First-principles data

r2SCAN-D4/SMD//B3LYP-D4 run on HCl + Ti(OH)₃(OTi(OH)₃) → TiCl(OH)₃ + Ti(OH)₄ (in water), undissociated species, c = 1 mol/L, pure H2O as implicit solvent only (remark: checked against only a few measurements) finished: change in Gibbs energy on reaction at 25 °C = -23.1 kJ/mol
ωB97M-V/SMD//B3LYP-D4 run on the aqueous reaction H3PO4 + SiH2(SiH3)2 → P(O)(OH)2(OSiH(SiH3)2) + H2, undissociated molecules at 1 mol/L in pure water, no explicit solvent (remark: checked against only a few measurements) finished: change in Gibbs energy on reaction at 25 °C = -39.3 kJ/mol, electronic reaction energy = -48.2 kJ/mol